Simulation summary

r2SCAN run on ZnGeN2 (I-42d) (remark: signs depend on the cell's orientation) finished: piezoelectric stress coefficient e14 = 0.40 C m⁻², piezoelectric stress coefficient e36 = 0.34 C m⁻²